Simulation summary

Formula  Space group  Method  Remark  Highest phonon wavenumber at q = 0 (without LO–TO splitting) [1/cm]
HfSnGe₂O₈  Cm  HSE03  without LO-TO splitting  815